{"formula": "HfTaB2", "sg": "Amm2", "xc": "r²SCAN+rVV10", "incompressibility [GPa]": 249}